Computed values

transition-state theory on HSE06-D3(BJ)//r2SCAN+rVV10 predicts that the reaction [C2H5O]* + Hf(NEtMe)4 → NEtMe* + [C2H5O]Hf(NEtMe)3 (Hf(NEtMe)4 = tetrakis(ethylmethylamido)hafnium) at a full inhibitor layer of ethanol (bound by EtOH + OH* → C2H5O* + H2O; 5.9 per nm²), less one molecule per cell, on amorphous HfO2 with 6.7 OH/nm² (10 Pa gas pressure, 1.19 nm² cell) (remark: not checked against measurements; one patch of a glass that a learned potential made; the separated products may be too high; with estimated vibrations) has a Arrhenius activation energy of desorption of the gaseous product (250 °C) of 0.90 eV and a log10 of the rate constant of desorption of the gaseous product in s⁻¹ (250 °C) of 10.8.